First-principles data

HSE gives BaHf2O5 (C2/m) a calculated least direct gap of 5.47 eV, a calculated band gap with spin-orbit coupling of 5.11 eV and a calculated least direct gap with spin-orbit coupling of 5.45 eV.
HSE gives FrNaPbF6 (P312) a calculated least direct gap of 5.66 eV, a calculated band gap with spin-orbit coupling of 5.17 eV and a calculated least direct gap with spin-orbit coupling of 5.27 eV.
r2SCAN+rVV10 gives NpIBrF (R3m) a calculated least direct gap of 1.89 eV and a calculated band gap with spin-orbit coupling of 1.67 eV.
r2SCAN+U predicts that TlCo2O4 (P2/m) has a calculated least direct gap of 0.97 eV and a calculated band gap with spin-orbit coupling of 0.72 eV.
HSE predicts that CsMgAlH6 (Imma) has a calculated least direct gap of 4.73 eV and a calculated band gap with spin-orbit coupling of 4.62 eV.
r2SCAN+U predicts that LiBaCeO3 (Cmcm) has a calculated least direct gap of 0.55 eV.
HSE gives Cs2MgBr3Cl (Immm) a calculated least direct gap of 5.46 eV and a calculated band gap with spin-orbit coupling of 5.26 eV.
HSE gives Cs4RbBr5 (Immm) a calculated least direct gap of 5.53 eV, a calculated band gap with spin-orbit coupling of 5.36 eV and a calculated least direct gap with spin-orbit coupling of 5.36 eV.
HSE gives CmHAt2 (P6_3/mmc) a calculated least direct gap of 3.35 eV and a calculated band gap with spin-orbit coupling of 2.52 eV.
HSE predicts that U2NpN6 (C2/m) has a calculated least direct gap of 1.42 eV.
HSE predicts that Ba3BP3O12 (Ibca) has a calculated least direct gap of 6.89 eV and a calculated band gap with spin-orbit coupling of 6.88 eV.
HSE gives C2H3CuO2 (P21/m) a calculated least direct gap of 3.24 eV and a calculated band gap with spin-orbit coupling of 2.77 eV.
HSE predicts that V7O13 (P1) has a calculated least direct gap of 1.26 eV.
HSE gives Tl2MoI2Cl4 (C2/m) a calculated least direct gap of 1.14 eV.
HSE gives K6MgS4 (P6_3mc) a calculated least direct gap of 3.37 eV and a calculated band gap with spin-orbit coupling of 3.36 eV.
r2SCAN+U predicts that NiSnSbO6 (C2/c) has a calculated least direct gap of 0.69 eV and a calculated band gap with spin-orbit coupling of 0.61 eV.